Computed values

Within DFT-HSE06, Sc₂GeTe₄ [C2/m] is found to have a calculated smallest direct band-gap energy Eg,dir of 1.24 eV. Nb₁₂WO₃₃ [C2] was studied in DFT-HSE06, where its calculated smallest direct band-gap energy Eg,dir equals 3.58 eV and its calculated band gap with SOC equals 3.44 eV. Rb₂PtTeO₅ [Cmcm] was studied in DFT-HSE06, where its calculated smallest direct band-gap energy Eg,dir equals 3.09 eV. Within HSE06+D3, C₁₂As₄N₁₂BrF₃₁ [P1] is found to have a calculated smallest direct band-gap energy Eg,dir of 4.89 eV, a calculated band gap with SOC of 4.79 eV, a density ρ of 2.55 g cm⁻³ and an energy above the lowest-energy combination of other phases of 146 meV/atom. Within DFT-HSE06, Lu₄O₂NH₅ [P4̄2m] is found to have a calculated smallest direct band-gap energy Eg,dir of 3.51 eV and a calculated band gap with SOC of 3.48 eV. SrMoN₂ [P6₃/mmc] was studied in DFT-HSE06, where its calculated smallest direct band-gap energy Eg,dir equals 1.62 eV and its calculated band gap with SOC equals 0.17 eV. Li2Mg3SnP4 [P-3m1] was studied in DFT-HSE06, where its calculated smallest direct band-gap energy Eg,dir equals 0.78 eV and its calculated band gap with SOC equals 0.77 eV. Within DFT-HSE06, YAuTe₂ [P3m1] is found to have a calculated smallest direct band-gap energy Eg,dir of 1.09 eV and a calculated band gap with SOC of 0.88 eV. Na₃LaAs₂ [P3̄m1] was studied in DFT-HSE06, where its calculated smallest direct band-gap energy Eg,dir equals 2.04 eV and its calculated band gap with SOC equals 1.42 eV. KInGe4Se9S [C2] was studied in DFT-HSE06, where its calculated smallest direct band-gap energy Eg,dir equals 2.92 eV and its calculated band gap with SOC equals 2.71 eV. Cu2CdSnSe2S2 [C2] was studied in DFT-HSE06, where its calculated smallest direct band-gap energy Eg,dir equals 0.95 eV, its calculated band gap with SOC equals 0.92 eV, its density ρ equals 5.21 g cm⁻³ and its energy above the lowest-energy combination of other phases equals 3 meV/atom. Within DFT-HSE06, HgBe₂Te₃ [Pmn2₁] is found to have a calculated smallest direct band-gap energy Eg,dir of 1.60 eV and a calculated band gap with SOC of 1.49 eV.